| Formula | Case | Theory | Remark | log10 of the complex formation constant at 25 °C |
|---|---|---|---|---|
| aqueous-phase ligand substitution [Ni(H2O)6]²⁺ + NO2⁻ → [Ni(NO2)(H2O)4]⁺ + 2 H2O | ligand, in any protonation state: nitrite | PBE0-D3(BJ)/SMD//B3LYP-D4 with no outer waters | the same calculation in ωB97M-V/SMD missed its lab check; the method's mean absolute error on like measurements is 8.8 log units | 4.8 |
| the aqueous equilibrium [Bi(NH3)5(H2O)3]³⁺ + NH3 ⇌ [Bi(NH3)6(H2O)2]³⁺ + H2O | - | PBE0-D3(BJ)/SMD//B3LYP-D4 with 12 explicit outer waters | the same calculation in ωB97M-V/SMD missed its lab check; the method's mean absolute error on like measurements is 2.2 log units | 1.4 |